According to DFT (r2SCAN), K2UTe3O12 (No. 166) has a cell volume per atom of 16 Å^3/atom.
According to DFT (r2SCAN), Nb$_{2}$Rh$_{2}$InBi (#122) has a magnitude of the Bi quadrupole coupling constant of 45.1 MHz and a maximum bismuth nuclear quadrupole resonance (NQR) frequency of 7.52 MHz.
At the r2SCAN+U level, KUSi$_{2}$O$_{7}$ (#127) shows a 3p orbital population per K atom (occupied states) of 6.0, a band center ε_3p − E$_{VBM}$ of occupied K states of -12.45 eV, a 6d orbital population per U atom (occupied states) of 1.6, a band center ε_6d − E$_{VBM}$ of occupied U states of -4.07 eV, a 5f orbital population per U atom (occupied states) of 2.5 and a band center ε_5f − E$_{VBM}$ of occupied U states of -1.60 eV.
At the DFT (r2SCAN) level, CoNi$_{12}$Ge$_{3}$ (#123) shows a magnetization M of 0.3 Bohr magnetons per atom.
According to DFT (r2SCAN), TaCuAu$_{2}$ (#99) has an ε$_{2}$^inter(3 eV) of 12 and an ε$_{2}$^inter(5 eV) of 7.3.
At the DFT (r2SCAN) level, CsCuMgF$_{6}$ (#74) shows a magnitude of the Cu quadrupole coupling constant of 25.0 MHz, a maximum copper nuclear quadrupole resonance (NQR) frequency of 12.5 MHz, an EFG tensor eigenvalue V$_{zz}$ for Mg of -1.45 ×10²¹ V/m², a η$_{Q}$(Mg) of 0.11, a magnitude of the Mg quadrupole coupling constant of 6.99 MHz and a maximum magnesium nuclear quadrupole resonance (NQR) frequency of 2.09 MHz.
At the hybrid DFT (HSE06) level, Ca$_{6}$P$_{3}$O (#36) shows a calculated bandgap energy of 0.0 eV.
According to DFT (r2SCAN), Ni$_{14}$GeAs (#123) has a magnetization M of 0.5 Bohr magnetons per atom.
According to DFT (r2SCAN), Dy2ReB6 (Pbam) has a Dy 5d PDOS at E$_{F}$ (states/eV/Dy atom) of 0.15, a Re 5d PDOS at E$_{F}$ (states/eV/Re atom) of 0.79 and a B 2p PDOS at E$_{F}$ (states/eV/B atom) of 0.082.
According to DFT (r2SCAN), KTlI$_{2}$ (#166) has a r2SCAN gap without SOC of 3.43 eV.
According to DFT (r2SCAN), MnPt$_{15}$Zn$_{4}$ (#123) has a ρ × λ (worst axis) of 12.4 ×10⁻¹⁶ Ω m² and a spin polarization of the current of -2 %.
At the r2SCAN+rVV10 level, Cs$_{2}$SnAs$_{2}$ (#72) shows an electron effective mass along [001] of 0.44 m₀, an electron effective mass along b of 2.8 m₀ and an electron mass parallel to the a-axis of 2.9 m₀.